Calculated properties

Within HSE12s, hexagonal N4 Ti3 Y1 (P6<sub>3</sub>/mmc) is found to have an elastic stiffness constant C<sub>33</sub> of 542.4 GPa, an elastic stiffness constant C<sub>44</sub> of 196.0 GPa, an isotropic Poisson ratio (VRH) of 0.221, a longitudinal wave velocity of the polycrystalline aggregate of 9.523 km/s, a polycrystalline transverse sound velocity of 5.700 km/s and a θ<sub>D</sub> from elastic constants of 864.5 K.
tetragonal Mn1 Ru5 Si4 (P4/mmm) was studied in DFT-PBEsol (remark: not the ground state), where its elastic stiffness constant C<sub>33</sub> equals 456.4 GPa, its elastic stiffness constant C<sub>44</sub> equals 87.71 GPa, its maximum spin magnetic moment on a single atom equals 3.248 μ_B, its isotropic Poisson ratio (VRH) equals 0.308, its longitudinal wave velocity of the polycrystalline aggregate equals 6.835 km/s and its polycrystalline transverse sound velocity equals 3.599 km/s.
Zr4PdNi (I422) was studied in DFT-PBEsol, where its elastic stiffness constant C<sub>33</sub> equals 189.6 GPa, its elastic stiffness constant C<sub>44</sub> equals 22.65 GPa, its isotropic Poisson ratio (VRH) equals 0.422, its longitudinal wave velocity of the polycrystalline aggregate equals 4.543 km/s, its polycrystalline transverse sound velocity equals 1.673 km/s and its θ<sub>D</sub> from elastic constants equals 213.2 K.
tetragonal Ca1 Co2 Si2 (I4/mmm) was studied in hybrid DFT (HSE06), where its elastic stiffness constant C<sub>33</sub> equals 169.7 GPa, its elastic stiffness constant C<sub>44</sub> equals 94.09 GPa, its isotropic Poisson ratio (VRH) equals 0.185, its longitudinal wave velocity of the polycrystalline aggregate equals 7.137 km/s, its polycrystalline transverse sound velocity equals 4.437 km/s and its θ<sub>D</sub> from elastic constants equals 595.1 K.
rhombohedral Ga1 N5 Sc2 Y2 (R-3m) (on the lattice of Sc2In2GaN5) was studied in DFT-PBEsol, where its elastic stiffness constant C<sub>33</sub> equals 436.2 GPa, its elastic stiffness constant C<sub>44</sub> equals 138.9 GPa, its isotropic Poisson ratio (VRH) equals 0.270, its longitudinal wave velocity of the polycrystalline aggregate equals 8.398 km/s, its polycrystalline transverse sound velocity equals 4.715 km/s and its θ<sub>D</sub> from elastic constants equals 695.1 K.
rhombohedral Ca1 Ga1 Zn2 (R-3m) was studied in DFT-PBEsol, where its elastic stiffness constant C<sub>33</sub> equals 59.69 GPa, its elastic stiffness constant C<sub>44</sub> equals 21.39 GPa, its isotropic Poisson ratio (VRH) equals 0.291, its longitudinal wave velocity of the polycrystalline aggregate equals 4.085 km/s, its polycrystalline transverse sound velocity equals 2.217 km/s and its θ<sub>D</sub> from elastic constants equals 270.8 K.
Within DFT-PBEsol, trigonal C6 Mo3 Ti2 W1 (P-3m1) is found to have an elastic stiffness constant C<sub>33</sub> of 500.2 GPa, an elastic stiffness constant C<sub>44</sub> of 217.5 GPa, an isotropic Poisson ratio (VRH) of 0.278, a longitudinal wave velocity of the polycrystalline aggregate of 8.009 km/s, a polycrystalline transverse sound velocity of 4.444 km/s and a θ<sub>D</sub> from elastic constants of 683.0 K.
LaNbO4 (I41/amd) was studied in hybrid DFT (HSE06), where its elastic stiffness constant C<sub>33</sub> equals 254.6 GPa, its elastic stiffness constant C<sub>44</sub> equals 27.24 GPa, its isotropic Poisson ratio (VRH) equals 0.364, its longitudinal wave velocity of the polycrystalline aggregate equals 5.716 km/s, its polycrystalline transverse sound velocity equals 2.645 km/s and its θ<sub>D</sub> from elastic constants equals 349.2 K.